Crystal & Space group & Functional & Remark & Formation energy [eV atom⁻¹] \\
\hline
Si3Ge5 & No. 38 & PBEsol+SOC & doubtful: it includes the strain energy of another functional's geometry & 0.02 \\